Simulation summary

compound, space group, case, functional, remark, E_f [eV/atom]
hexagonal RbZnAs, #194, -, rMS-RPBEl, -, -0.41
IrSnPb, P4/nmm, 1 + 1 superlattice, PET-OMAD-S (machine-learned potential), -, -0.07
cubic Rh3Sn, #221, -, r2SCAN, -, -0.24
tetragonal Mo2RhCo, #123, -, PBEsol, -, -0.09
HfZrTi2Ir2, Imm2, 1 + 1 superlattice, GAM, -, -0.64
tetragonal TaVIr2, #123, 1 + 1 superlattice, r2SCAN, -, -0.62
ScSe2, P4/nmm, -, r2SCAN, -, -1.45
monoclinic NaAgCd2In2S6, #7, 2 + 2 superlattice, PBEsol, -, -0.61
tetragonal CaLaSe2, #123, -, PBEsol, -, -2.00
MnNiAl2, P4/mmm, -, RPA@PBEsol, doubtful: it includes the strain energy of another functional's geometry, -0.41
In2O, -, two-dimensional (2D) nanosheet, r2SCAN+D4, doubtful: it includes the strain energy of another functional's geometry, -0.73
monoclinic ScGaInAlN4, #6, 1 + 1 superlattice, PET-OMAD-S+D3(BJ) (machine-learned potential), -, -0.99